Formula; System; Method; Remark; Result
gaseous RhOCl⁻; quartet, anion of: chlorooxorhodium; ωB97X-D3(BJ); -; "Rh–O separation 1.738 Å; Rh–Cl separation 2.379 Å; bond angle ∠(Cl–Rh–O) 180 degrees"
SiH₂I* → SiH₂* + I* step on the Ni-terminated δ-Ni₂Si(100) slab (axes b < a < c); -; optB88-vdW//rev-vdW-DF2; "the same calculation in rev-vdW-DF2 missed its lab check; a pose with a barely broken bond is lower"; activation barrier relative to the adsorbed reactant 0.34 eV
fluorinated (1̄11) surface of monoclinic HfO₂ with 18.3 F atoms per nm²; C atom (bonded to 3 H and C) of intact adsorbed acetic acid, coverage 0.76 per nm²; r²SCAN+rVV10; "the surface is metastable, as it has a lower form; a bond of the surface opens"; "interatomic distance between bonded C and H atoms 1.09 Å; C–C bond length 1.48 Å; height relative to the topmost heavy atom of the surface before adsorption 2.0 Å"
amorphous InGaO_x (In/Ga = 3/1); O atom (bonded to 4 In at 2.13 to 2.29 Å), defect-free, quenched sample 2; HSE06 on r²SCAN geometries; "such values missed their lab check; a learned potential made the glass"; oxygen-17 quadrupolar coupling C_Q -2.68 MHz
clean (110) surface of molybdenum; "F atom (bonded to N; one of 3 alike) of intact adsorbed NF3, coverage 0.89 per nm²"; RPBE ΔSCF on r²SCAN+rVV10 geometries; "not checked against measurements; at best metastable, as a reacted form is lower"; F 1s core-electron binding energy shift (ΔCEBE) relative to F bound to N in an isolated NF₃ molecule once the adsorbate-free substrate's work function is added -4.22 eV
P63mc phase of ZnO incorporating 1.2×10²¹ Ga atoms per cm³ in place of 2.78% of its Zn atoms; periodic array of neutral dopants, at the undoped r2SCAN lattice, no spin-orbit coupling; HSE06 on r²SCAN geometries; not checked against measurements; "valence-band shift ΔEv relative to the undoped crystal, aligned at the host cores -0.032 eV; band-unfolding weight of the VBM state 92 %; Ga character of the VBM 0.1 %; shift of the conduction band minimum on doping, referenced to the host atomic cores -0.205 eV; remaining spectral weight at the bottom of the conduction band 99 %; percentage contribution of gallium to the conduction band minimum (CBM) 2.4 %"
anatase TiO₂ with 3 Ti replaced by Sc plus 1 Sc interstitial per 12 f.u.; lowest arrangement found, stress-free, space group P1, the ideal anatase cell's axes a ≤ b; r²SCAN+rVV10; "not checked against measurements; includes local shifts around the defects"; "average a-axis polar displacement of titanium atoms 0.021 Å; mean polar off-centring of titanium along the b axis 0.019 Å; polar displacement parallel to c averaged over titanium sites 0.006 Å"
aqueous [Ni(P2O7)(H2O)4]²⁻; "octahedral, triplet, ligand bound by 2 phosphoryl O; ligand, in any protonation state: pyrophosphate"; ωB97M-V/SMD//B3LYP-D4 with no outer waters; -; "Wiberg bond order from Ni to the ligand's phosphoryl O 0.20; lowest Ni–OH2 Wiberg bond index 0.14; max Wiberg BO for Ni–aqua bonds 0.16"